Computed values

1. As2TeSe2 [R-3m]: r2SCAN+rVV10 gap slope with pressure -103 meV/GPa, calculated gap slope with log volume 3.31 eV, calculated least direct gap slope with log volume 3.23 eV, hydrostatic bulk modulus 32.3 GPa
2. Ba2NiPtO6 [P-3m1]: r2SCAN+U gap slope with pressure -6.2 meV/GPa, calculated gap slope with log volume 0.53 eV, calculated least direct gap slope with log volume 0.89 eV, hydrostatic bulk modulus 85.9 GPa
3. TiCrRuAl [F-43m]: DFT (r2SCAN) gap slope with pressure -7.0 meV/GPa, calculated gap slope with log volume 1.24 eV, calculated least direct gap slope with log volume -1.80 eV, log moment slope with log volume 0.85, hydrostatic bulk modulus 177 GPa
4. C12H12CdO6 [C222_1]: r2SCAN+rVV10 gap slope with pressure -172 meV/GPa, calculated gap slope with log volume 2.62 eV, calculated least direct gap slope with log volume 2.49 eV, hydrostatic bulk modulus 15.3 GPa
5. Rb6TeO6 [R-3]: DFT (r2SCAN) gap slope with pressure 262 meV/GPa, calculated gap slope with log volume -6.18 eV, calculated least direct gap slope with log volume -6.45 eV, hydrostatic bulk modulus 23.6 GPa
6. MgHgTe2 [Pmn2_1]: r2SCAN+rVV10 gap slope with pressure 76.5 meV/GPa, calculated gap slope with log volume -3.10 eV, calculated least direct gap slope with log volume -3.22 eV, hydrostatic bulk modulus 40.6 GPa
7. AgSiF5 [C2/c]: DFT (r2SCAN) gap slope with pressure 11.2 meV/GPa, calculated gap slope with log volume -0.30 eV, calculated least direct gap slope with log volume -0.53 eV, hydrostatic bulk modulus 27.1 GPa
8. CoSeO4·5H2O [P-1]: r2SCAN+U+rVV10 gap slope with pressure -42.1 meV/GPa, calculated gap slope with log volume 1.59 eV, calculated least direct gap slope with log volume 1.27 eV, log moment slope with log volume -0.01, hydrostatic bulk modulus 37.6 GPa
9. Ca9O2F14 [P-3]: DFT (r2SCAN) gap slope with pressure 37.5 meV/GPa, calculated gap slope with log volume -3.04 eV, calculated least direct gap slope with log volume -3.04 eV, hydrostatic bulk modulus 81.0 GPa
10. BaYAgTe2Se [Cmcm]: r2SCAN+rVV10 gap slope with pressure -59.0 meV/GPa, calculated gap slope with log volume 2.66 eV, hydrostatic bulk modulus 45.2 GPa
11. YAlS3 [Ama2]: r2SCAN+rVV10 gap slope with pressure -200 meV/GPa, calculated gap slope with log volume 4.12 eV, calculated least direct gap slope with log volume 4.27 eV, hydrostatic bulk modulus 20.6 GPa
12. Tl3BO3 [P63/m]: DFT (r2SCAN) gap slope with pressure -38.4 meV/GPa, calculated gap slope with log volume 0.99 eV, hydrostatic bulk modulus 25.8 GPa
13. Ba3GaSb3 [Pnma]: r2SCAN+rVV10 gap slope with pressure -35.8 meV/GPa, calculated gap slope with log volume 1.23 eV, calculated least direct gap slope with log volume 1.23 eV, hydrostatic bulk modulus 34.3 GPa
14. BiRhTe [P213]: DFT (r2SCAN) gap slope with pressure 5.4 meV/GPa, calculated gap slope with log volume -0.55 eV, calculated least direct gap slope with log volume -0.58 eV, hydrostatic bulk modulus 103 GPa
15. Pb6MoO6(BO3)2 [Cmcm]: r2SCAN+rVV10 gap slope with pressure -109 meV/GPa, calculated gap slope with log volume 4.87 eV, calculated least direct gap slope with log volume 4.87 eV, hydrostatic bulk modulus 44.6 GPa
16. Cu6TaVSe8 [P-4m2]: DFT (r2SCAN) gap slope with pressure 10.4 meV/GPa, calculated gap slope with log volume -0.40 eV, hydrostatic bulk modulus 38.8 GPa